DFT-HSE06 gives ZrRh₃Ge₂ in P6₃/mmc a near-Fermi-level density of states (DOS, window half-width ≈ 0.4 eV) of 0.232 states/eV per atom. DFT-HSE06 gives Co₃Zn (11-20) in P-6m2 (5.0 Å thick) (remark: doubtful: the cells may be in different spin or electronic states, so their differences needn't come from the stated change) a work function of 4.31 eV. DFT-r2SCAN predicts that Ca₅Zn₃ in Fmmm has an a-axis length of 10.98 Å, a b of 10.99 Å and a length of lattice vector c of 15.63 Å. MACE-MPA-0 (machine-learned potential) gives Pd3PtSe8 in R-3 a bulk modulus B0 of 72 GPa.